r²SCAN+rVV10//rev-vdW-DF2 gives the reaction Ni(iPr-dad)2(g) + 24 H2O(g) → Ni(s) + 12 CO2(g) + 4 HCN(g) + 38 H2(g) (iPr-dad: 1,4-diisopropyl-1,4-diazabutadiene) (remark: this method missed its lab check, putting depositions too far uphill) a reaction energy (electronic) of 24.36 eV, a Gibbs free energy change at 200 °C for gaseous reactants and products each at 1 bar of 0.52 eV, a Gibbs free energy change at 300 °C for gaseous reactants and products each at 1 bar of -2.93 eV and a Gibbs free energy change at 400 °C for gaseous reactants and products each at 1 bar of -6.48 eV.